DFT results

| Crystal | Space group | Case | Functional | Remark | Result |
|---|---|---|---|---|---|
| amorphous multicomponent oxide with In, Ga and Zn cations in a mole ratio of 1:4:1 | - | Ga atom (neighbours O at 1.85, 1.95, 1.97 and 2.22 Å; H at 1.57 Å; nearest metal Ga at 3.10 Å; 1.57 Å from the defect) at interstitial H (charge -1; as H on metal; nearest metals Ga at 1.6 Å, Zn at 2.4 Å, Ga at 2.8 Å, Zn at 2.9 Å and Ga at 3.0 Å) | r²SCAN ΔSCF | not checked against measurements; a learned potential made the glass; usually not the lowest form at this charge; without the cell's charged background, about 0.2 eV higher per unit of positive charge | EB(Ga 2p) − ⟨EB(Ga 2p, defect-free film)⟩ -0.31 eV |
| amorphous InGaZnO₄ with a low mass density of 5.24 g cm⁻³ | - | metal with a share of the trapped electrons at an O vacancy (charge 0) | LAK ΔSCF on r²SCAN geometries | not checked against measurements; a learned potential made the glass; some sites aren't minima in HSE06; some sites include a lasting rearrangement of the glass | Ga 2p ⟨ΔEb⟩ over 26 Ga sites (zero at the mean Ga binding energy of the film without defects) -0.35 eV; lowest Ga 2p chemical shift from the mean gallium binding energy in the defect-free film (26 sites where the atom is gallium) -0.69 eV; Eb(Ga 2p, highest of 26 Ga sites) − Eb(Ga 2p, defect-free film mean) 0.14 eV; 1σ scatter in ΔEB(Ga 2p) over 26 sites where the atom is Ga 0.24 eV |
| coherently strained Al₀.₂₅Ga₀.₇₅N on GaN(0001) | - | Ga atom (bonded to 3 N at 1.87 Å; 2.4 Å from the defect's centre; 4.3 Å into the Al0.25Ga0.75N from the interface at the Ga face (0001) of GaN) at an N vacancy (charge +3; 3.5 Å into the Al0.25Ga0.75N from the interface at the Ga face (0001) of GaN) in a stack | PBEsol ΔSCF on HSE06 geometries | atoms' shifts narrowly missed their lab check; one small model of the interface; the alloy is an ordered stand-in; a final state kept from drawing electrons into an empty level; includes this model's interface dipole | ΔEB(Ga 2p) with respect to the mean EB inside the GaN without the defect 1.78 eV; initial-state (IS) core-level shift ΔEIS of Ga 2p, with the mean binding energy inside the defect-free GaN taken as zero 2.00 eV; contribution of final-state effects to the gallium 2p XPS peak shift from the mean position inside the GaN without the defect -0.22 eV |
| amorphous multicomponent oxide with In, Ga and Zn cations in a mole ratio of 1:2:1 | - | Ga atom (with a share of the trapped electrons; neighbours O at 1.90, 1.92 and 1.93 Å; nearest metal Zn at 2.49 Å; 1.69 Å from the defect) at an O vacancy (charge 0; the missing O was bonded to 2 Ga and 1 Zn; nearest metals Zn at 1.6 Å, Ga at 1.7 Å, Ga at 2.3 Å, Ga at 2.8 Å and Zn at 3.7 Å) | HSE06 ΔSCF on r²SCAN geometries | not checked against measurements; a learned potential made the glass | EB(Ga 2p) − ⟨EB(Ga 2p, defect-free film)⟩ -0.71 eV |
| wurtzite GaN | P63mc | Cd on Ga's site next to S on N's site, charge 0, atom: Ga with 3 N at 1.91 to 1.92 Å and 1 S at 2.22 Å, 2.2 Å from the defect | HSE06 ΔSCF on r²SCAN geometries | such values missed their lab check, which had only other elements | Ga 2p BE shift vs. pristine crystal 0.35 eV |
| Al2O3 on Al0.25Ga0.75N(0001) | - | Ga atom (bonded to 1 O at 1.85 Å and 2 N at 1.89 Å; 2.3 Å from the defect's centre; 0.8 Å into the Al0.25Ga0.75N from the interface at the Ga face (0001) of Al0.25Ga0.75N) at an N vacancy with added F (charge +2; 1.4 Å into the Al0.25Ga0.75N from the interface at the Ga face (0001) of Al0.25Ga0.75N) in a stack | r²SCAN ΔSCF on HSE06 geometries | atoms' shifts narrowly missed their lab check; one small model of the interface; the glass has partly ordered | ΔBE (Ga 2p, same atom, with defect minus without) 1.67 eV |
| amorphous multicomponent oxide with In, Ga and Zn cations in a mole ratio of 3:2:1 | - | Ga atom (with a share of the trapped electrons; neighbours O at 1.87, 1.93, 1.98 and 2.24 Å; nearest metal In at 2.58 Å; 1.64 Å from the defect) at an O vacancy (charge 0; the missing O was bonded to 1 In, 2 Ga and 1 Zn; nearest metals In at 1.6 Å, Ga at 1.6 Å, Ga at 2.7 Å, Zn at 3.1 Å and Ga at 3.2 Å) | HSE06 ΔSCF on r²SCAN geometries | not checked against measurements; a learned potential made the glass; the structure isn't a minimum in HSE06 | EB(Ga 2p) − ⟨EB(Ga 2p, defect-free film)⟩ -0.73 eV |
| amorphous InGaO_x (In/Ga = 2/1) | - | Ga atom (neighbours O at 1.80, 1.88 and 1.90 Å; H at 1.73 Å; nearest metal In at 3.21 Å; 1.73 Å from the defect) at an O vacancy holding one H (charge +1; as H on metal; the missing O was bonded to 2 In and 1 Ga; nearest metals Ga at 1.9 Å, In at 2.1 Å, In at 2.2 Å, In at 3.4 Å and In at 3.6 Å) | HSE06 ΔSCF on r²SCAN geometries | not checked against measurements; a learned potential made the glass; without the cell's charged background, about 0.2 eV higher per unit of positive charge | EB(Ga 2p) − ⟨EB(Ga 2p, defect-free film)⟩ 0.54 eV |
| amorphous Ga-Zn oxide (Ga:Zn = 1:5) | - | Ga atom (neighbours O at 1.83, 1.83 and 1.85 Å; H at 1.61 Å; nearest metal Zn at 2.89 Å; 1.61 Å from the defect) at an O vacancy holding two H (charge +2; as one H on metal and a hydroxyl; the missing O was bonded to 1 Ga and 3 Zn; nearest metals Ga at 1.8 Å, Zn at 1.9 Å, Zn at 2.5 Å, Ga at 3.2 Å and Zn at 3.2 Å) | r²SCAN ΔSCF | not checked against measurements; a learned potential made the glass; without the cell's charged background, about 0.2 eV higher per unit of positive charge | EB(Ga 2p) − ⟨EB(Ga 2p, defect-free film)⟩ 0.40 eV |
| amorphous multicomponent oxide with In, Ga and Zn cations in a mole ratio of 2:3:1 | - | Ga atom (with a share of the trapped electrons; neighbours O at 1.89, 1.91 and 2.04 Å; nearest metal Zn at 2.62 Å; 1.51 Å from the defect) at an O vacancy (charge 0; the missing O was bonded to 2 Ga and 1 Zn; nearest metals Ga at 1.5 Å, Zn at 1.8 Å, In at 2.5 Å, Ga at 3.0 Å and Zn at 3.2 Å) | LAK ΔSCF on r²SCAN geometries | not checked against measurements; a learned potential made the glass | EB(Ga 2p) − ⟨EB(Ga 2p, defect-free film)⟩ -0.74 eV |
| Al₂O₃ on (0001) GaN | - | Ga atom (bonded to 3 N at 1.85 to 1.87 Å; 2.4 Å from the defect's centre; 1.8 Å into the GaN from the interface at the N face (000-1) of GaN) at an N vacancy (charge +3; 0.9 Å into the GaN from the interface at the N face (000-1) of GaN) in a stack | PBEsol ΔSCF on HSE06 geometries | atoms' shifts narrowly missed their lab check; one small model of the interface; the glass has partly ordered; a final state kept from drawing electrons into an empty level | ΔEB(Ga 2p) with respect to the mean EB inside the GaN without the defect 1.88 eV; initial-state (IS) core-level shift ΔEIS of Ga 2p, with the mean binding energy inside the defect-free GaN taken as zero 2.03 eV; contribution of final-state effects to the gallium 2p XPS peak shift from the mean position inside the GaN without the defect -0.15 eV |
| amorphous InGaO_x (In/Ga = 3/1) | - | Ga atom (neighbours O at 1.82, 1.85 and 1.86 Å; H at 1.56 Å; nearest metal Ga at 3.02 Å; 1.56 Å from the defect) at an O vacancy holding one H (charge +1; as H on metal; the missing O was bonded to 2 In and 2 Ga; nearest metals Ga at 1.9 Å, In at 2.3 Å, Ga at 2.4 Å, In at 2.5 Å and Ga at 3.4 Å) | r²SCAN ΔSCF | not checked against measurements; a learned potential made the glass; the structure isn't a minimum in HSE06; includes a lasting rearrangement of the glass; without the cell's charged background, about 0.2 eV higher per unit of positive charge | EB(Ga 2p) − ⟨EB(Ga 2p, defect-free film)⟩ -0.11 eV |
| amorphous Ga2O3 | - | Ga atom (neighbours O at 1.82, 1.83 and 1.94 Å; H at 1.55 Å; nearest metal Ga at 2.84 Å; 1.55 Å from the defect) at an O vacancy holding two H (charge 0; as two H on metals; the missing O was bonded to 3 Ga; nearest metals Ga at 1.7 Å, Ga at 2.1 Å, Ga at 2.9 Å, Ga at 3.2 Å and Ga at 3.5 Å) | LAK ΔSCF on r²SCAN geometries | not checked against measurements; a learned potential made the glass | EB(Ga 2p) − ⟨EB(Ga 2p, defect-free film)⟩ -0.84 eV |
| amorphous In-Ga-Zn oxide (In:Ga:Zn = 3:1:2) | - | Ga atom (with a share of the trapped electrons; neighbours O at 1.87, 1.88 and 1.91 Å; nearest metal In at 2.73 Å; 2.6 Å from the defect) at interstitial H (charge -1; as a hydroxyl; nearest metals Ga at 2.6 Å, In at 2.7 Å, In at 2.7 Å, Zn at 2.8 Å and Zn at 2.8 Å) | r²SCAN ΔSCF | not checked against measurements; a learned potential made the glass; metals trap two of the electrons, and in HSE06 such forms are almost never as stable as charge +1; includes a lasting rearrangement of the glass; without the cell's charged background, about 0.2 eV higher per unit of positive charge | EB(Ga 2p) − ⟨EB(Ga 2p, defect-free film)⟩ -0.22 eV |
| amorphous GaZnO_x (Ga/Zn = 2/1) | - | Ga atom (neighbours O at 1.83, 1.87 and 1.92 Å; H at 1.65 Å; nearest metal Ga at 3.09 Å; 1.62 Å from the defect) at an O vacancy holding one H (charge -1; as H on metal; the missing O was bonded to 2 Ga and 2 Zn; nearest metals Ga at 1.6 Å, Ga at 2.1 Å, Zn at 2.4 Å, Zn at 3.3 Å and Zn at 3.4 Å) | r²SCAN ΔSCF | not checked against measurements; a learned potential made the glass; metals trap two of the electrons; includes a lasting rearrangement of the glass; without the cell's charged background, about 0.2 eV higher per unit of positive charge | EB(Ga 2p) − ⟨EB(Ga 2p, defect-free film)⟩ -0.05 eV |
| Al2O3 on In0.5Ga0.5As(110) | - | Ga atom (bonded to 1 F at 1.92 Å and 3 As at 2.43 to 2.57 Å; bonded to the added F; 1.4 Å into the In0.5Ga0.5As from the interface) at an As dangling bond (backed by two Ga and one In) with added F (charge -2; 1.7 Å into the In0.5Ga0.5As from the interface) in a stack | PBEsol ΔSCF on HSE06 geometries | atoms' shifts narrowly missed their lab check; one small model of the interface; the alloy is an ordered stand-in; the passivant doesn't stay bonded at the defect; the defect has rebonded away from its first site | ΔBE (Ga 2p, same atom, with defect minus without) -0.93 eV; initial-state contribution to the Ga 2p core-level shift relative to the same atom without the defect -1.09 eV; screening part of the defect-induced Ga 2p core-level shift (same atom, with vs. without the defect) 0.16 eV |
| amorphous GaZnO_x (Ga/Zn = 1/1) | - | Ga atom (with a share of the trapped electrons; neighbours O at 1.87, 1.89 and 1.96 Å; nearest metal Zn at 2.37 Å; 2.72 Å from the defect) at an O vacancy holding one H (charge -1; as H on metal; the missing O was bonded to 1 Ga and 2 Zn; nearest metals Zn at 1.5 Å, Zn at 2.1 Å, Ga at 2.7 Å, Ga at 2.9 Å and Ga at 3.4 Å) | r²SCAN ΔSCF | not checked against measurements; a learned potential made the glass; metals trap two of the electrons; without the cell's charged background, about 0.2 eV higher per unit of positive charge | EB(Ga 2p) − ⟨EB(Ga 2p, defect-free film)⟩ -0.97 eV |
| Al₂SiO₅ on (0001) GaN | - | Ga atom (bonded to 4 N at 1.92 to 1.95 Å; 1.9 Å from the defect's centre; 1.7 Å into the GaN from the interface at the N face (000-1) of GaN) at an N dangling bond (backed by three Ga) (charge 0; spin moment 1 μB; 1.2 Å into the GaN from the interface at the N face (000-1) of GaN) in a stack | HSE06 ΔSCF | atoms' shifts narrowly missed their lab check; one small model of the interface; the mean of any spin-split line | ΔEB(Ga 2p) with respect to the mean EB inside the GaN without the defect 0.15 eV |
| amorphous In-Ga-Zn oxide (In:Ga:Zn = 1:3:2) | - | Ga atom (neighbours O at 1.86, 1.88 and 1.92 Å; H at 1.57 Å; nearest metal Zn at 2.85 Å; 1.57 Å from the defect) at an O vacancy holding two H (charge 0; as two H on metals; the missing O was bonded to 2 Ga and 2 Zn; nearest metals Zn at 1.9 Å, Ga at 2.0 Å, Ga at 2.1 Å, Zn at 2.4 Å and Zn at 3.4 Å) | LAK ΔSCF on r²SCAN geometries | not checked against measurements; a learned potential made the glass | EB(Ga 2p) − ⟨EB(Ga 2p, defect-free film)⟩ 0.18 eV |
| CuAu-I ordered In₀.₅Ga₀.₅As | P4̄m2 | C_As-Sn_In pair, In and Ga in alternate (001) planes (the real alloy is mostly random), charge 0, atom: Ga with 1 C at 2.07 Å and 3 As at 2.53 to 2.55 Å, 2.1 Å from the defect | HSE06 ΔSCF on r²SCAN geometries | such values missed their lab check, which had only other elements; one k-point can split like atoms by about 0.3 eV | Ga 2p BE shift vs. pristine crystal -0.05 eV |
| amorphous multicomponent oxide with In, Ga and Zn cations in a mole ratio of 1:3:6 | - | Ga atom (with a share of the trapped electrons; neighbours O at 1.86, 1.90, 1.99 and 2.11 Å; nearest metal In at 2.65 Å; 3.57 Å from the defect) at interstitial H (charge -1; as a hydroxyl; nearest metals Zn at 2.6 Å, Zn at 2.6 Å, Zn at 2.6 Å, Ga at 2.7 Å and Zn at 2.7 Å) | HSE06 ΔSCF on r²SCAN geometries | not checked against measurements; a learned potential made the glass; metals trap two of the electrons, and in HSE06 such forms are almost never as stable as charge +1; includes a lasting rearrangement of the glass; without the cell's charged background, about 0.2 eV higher per unit of positive charge | EB(Ga 2p) − ⟨EB(Ga 2p, defect-free film)⟩ -0.57 eV |
| amorphous In-Ga oxide (In:Ga = 1:2) | - | Ga atom (neighbours O at 1.89, 1.96, 2.00 and 2.01 Å; H at 1.63 Å; nearest metal Ga at 2.96 Å; 1.63 Å from the defect) at interstitial H (charge -1; as H on metal; nearest metals Ga at 1.6 Å, Ga at 1.8 Å, Ga at 2.9 Å, Ga at 3.1 Å and In at 3.2 Å) | LAK ΔSCF on r²SCAN geometries | not checked against measurements; a learned potential made the glass; usually not the lowest form at this charge; includes a lasting rearrangement of the glass; without the cell's charged background, about 0.2 eV higher per unit of positive charge | EB(Ga 2p) − ⟨EB(Ga 2p, defect-free film)⟩ -0.14 eV |
| SiO2 on the polar faces of GaN | - | Ga atom (bonded to 1 F at 1.77 Å and 3 N at 1.93 to 1.96 Å; bonded to the added F; 0.8 Å into the GaN from the interface at the Ga face (0001) of GaN) at an O vacancy with added 2 F (charge 0; 0.9 Å into the amorphous SiO2 from the interface at the Ga face (0001) of GaN) in a stack | PBEsol ΔSCF on HSE06 geometries | atoms' shifts narrowly missed their lab check; one small model of the interface | ΔEB(Ga 2p) with respect to the mean EB inside the GaN without the defect -0.04 eV; initial-state (IS) core-level shift ΔEIS of Ga 2p, with the mean binding energy inside the defect-free GaN taken as zero -0.45 eV; contribution of final-state effects to the gallium 2p XPS peak shift from the mean position inside the GaN without the defect 0.41 eV |
| amorphous Ga-Zn oxide (Ga:Zn = 1:2) | - | Ga atom (neighbours O at 1.82, 1.86 and 1.90 Å; H at 1.58 Å; nearest metal Ga at 2.96 Å; 1.58 Å from the defect) at an O vacancy holding one H (charge +1; as H on metal; the missing O was bonded to 1 Ga and 2 Zn; nearest metals Ga at 1.7 Å, Zn at 2.0 Å, Zn at 2.1 Å, Ga at 3.0 Å and Zn at 3.4 Å) | HSE06 ΔSCF on r²SCAN geometries | not checked against measurements; a learned potential made the glass; without the cell's charged background, about 0.2 eV higher per unit of positive charge | EB(Ga 2p) − ⟨EB(Ga 2p, defect-free film)⟩ 0.44 eV |
| amorphous multicomponent oxide with In, Ga and Zn cations in a mole ratio of 2:1:2 | - | Ga atom (neighbours O at 1.83, 1.94 and 1.95 Å; H at 1.55 Å; nearest metal Ga at 3.09 Å; 1.55 Å from the defect) at interstitial H (charge -1; as H on metal; nearest metals Ga at 1.6 Å, Ga at 1.9 Å, Zn at 3.1 Å, In at 3.1 Å and Ga at 3.4 Å) | LAK ΔSCF on r²SCAN geometries | not checked against measurements; a learned potential made the glass; usually not the lowest form at this charge; includes a lasting rearrangement of the glass; without the cell's charged background, about 0.2 eV higher per unit of positive charge | EB(Ga 2p) − ⟨EB(Ga 2p, defect-free film)⟩ 0.13 eV |
| amorphous GaZnO_x (Ga/Zn = 5/1) | - | Ga atom (with a share of the trapped electrons; neighbours O at 1.87, 1.91 and 1.97 Å; nearest metal Ga at 2.40 Å; 1.56 Å from the defect) at an O vacancy holding one H (charge -1; as H on metal; the missing O was bonded to 3 Ga; nearest metals Ga at 1.6 Å, Ga at 1.7 Å, Ga at 2.1 Å, Ga at 3.2 Å and Ga at 3.6 Å) | HSE06 ΔSCF on r²SCAN geometries | not checked against measurements; a learned potential made the glass; metals trap two of the electrons; without the cell's charged background, about 0.2 eV higher per unit of positive charge | EB(Ga 2p) − ⟨EB(Ga 2p, defect-free film)⟩ -0.29 eV |
| amorphous SiO2 on amorphous InGaZnO4 | - | Ga atom (bonded to 3 O at 1.85 to 1.94 Å and 2 Zn at 2.74 to 2.79 Å; 1.6 Å from the defect's centre; 2.8 Å into the amorphous InGaZnO4 from the interface) at an O vacancy (charge 0; 2.2 Å into the amorphous InGaZnO4 from the interface) in a stack | PBEsol ΔSCF on HSE06 geometries | atoms' shifts narrowly missed their lab check; one small model of the interface | Ga 2p chemical shift from the average binding energy in the bulk-like region of the amorphous InGaZnO₄ in the absence of the defect 0.02 eV; Ga 2p initial-state shift with respect to the average binding energy in the interior of the amorphous InGaZnO₄ without the defect 0.57 eV; screening contribution to the Ga 2p binding-energy shift with respect to the average inside the a-InGaZnO₄ without the defect -0.55 eV |